At the DFT-PBEsol level, $\mathrm{Sn_{As}}$ in In$_5$N$_2$PAs$_2$ (Cm) (site fraction 1/6) shows a substitutional energy of 1.27 eV.
At the SevenNet-0 (machine-learned potential) level, B substituting for Cu in La2Cu2O5 (Pbam) (1 in 8) shows a substitutional energy of -3.67 eV.
At the DFT-HSE06 level, $\mathrm{W_{Ru}}$ in WC-type RuB (site fraction 1/18) shows a substitutional energy of 1.35 eV.
According to DFT-HSE06, Ir substituting for Al (next to 1 N) in Al6C3N2 (R-3m) (1 in 24) (remark: doubtful: it includes the strain energy of another functional's geometry) has a substitutional energy of 4.69 eV.
According to vdW-DF3-opt2, In substituting for Ge (site 1 of 3) in Ge3Si2 (C2/c) (1 in 18) (remark: doubtful: it includes the strain energy of another functional's geometry) has a substitutional energy of 1.03 eV.
At the DFT-r2SCAN level, $\mathrm{Cr_{Ta}}$ (site 1 of 2) in SrTa$_4$O$_{11}$ (P6$_3$22) (site fraction 1/8) shows a substitutional energy of 5.76 eV.
At the DFT-PBEsol level, $\mathrm{Ge_{C}}$ (site 7 of 8) in W$_3$Si$_5$C$_8$ (Pm) (site fraction 1/16) shows a substitutional energy of 1.55 eV.
According to DFT-r2SCAN, $\mathrm{Sn_{Al}}$ (next to 1 Al) in Ca$_5$Al$_4$ (C2/m) (site fraction 1/16) has a substitutional energy of -1.40 eV.